Computed values

| Compound | Symmetry | System | Method | Conduction band minimum below the vacuum level [eV] |
|---|---|---|---|---|
| O3-nickel(IV) oxide | - | 2D sheet, N = 2 layers | HSE06+D3 | 6.80 |
| (010) CaAs₂ surface | No. 62 | slab thickness = 9.4 Å | r2SCAN | 3.01 |